First-principles data

* ZrTi3N4H4 (I4mm, no. 107): r2SCAN volume 10.1 Å³ per atom
* Cs2MoO2S2 (C2/c): PET-MAD-S 1.6 (machine-learned potential) volume 28.9 Å³ per atom
* FeNi2 (I4/mmm): PET-OMat-S (machine-learned potential) volume 11.0 Å³ per atom
* Cd2HgZnS4 (I-42m): HSE06 volume 24.1 Å³ per atom
* Ga6P5As (P31m): PBEsol volume 20.5 Å³ per atom
* Y2CuSe (Cmcm): r2SCAN+D3(BJ) volume 22.6 Å³ per atom
* Nb5W3 (Cmmm, no. 65): r2SCAN+SOC volume 17.1 Å³ per atom
* Sc2CuAg3Al6 (P-6m2, no. 187): PET-OMAD-S (machine-learned potential) volume 17.1 Å³ per atom